otherwise H-covered Si(001)-2×1, band of the rock of SnH3 bonded to Ge (2 modes per cell) at the reacting site after the step SnH4(g) → SnH3* + H* (at the two atoms of one dimer (bare Ge and bare Ge)), 2.4 nm² cell
functional: GGA-PBEsol
remark: not checked against measurements; the product may have lower forms; rough, from few k-points
infrared intensity (per cell, summed over both in-plane directions): 4.3 km/mol

low-cristobalite SiO₂(101) (single-silanol coverage: 4.9 nm⁻²), band of the O-H stretch of OH bonded to Si (the higher in wavenumber of 2 such; one mode per cell) at the reacting site after the step O-Hf(C5H5)(NMe2)2* → O-HfH(C5H5)(NMe2)* + MeN=CH2 (earlier: HfCp(NMe2)3 binds at O-H and loses NMe2 as HNMe2), 1.6 nm² cell
functional: GGA-PBEsol
remark: not checked against measurements; the product may have lower forms; rough, from few k-points
infrared intensity (per cell, summed over both in-plane directions): 920 km/mol